Simulation summary

* ordered AlP₀.₅As₀.₅ (space group #115), with the lattice vectors of Ga₂PAs: GGA-PBEsol C33 122.1 GPa, C44 55.66 GPa, ν_VRH 0.284, polycrystalline P-wave velocity 6.738 km/s, S-wave velocity of the polycrystalline material 3.699 km/s, θ_D^el 442.6 K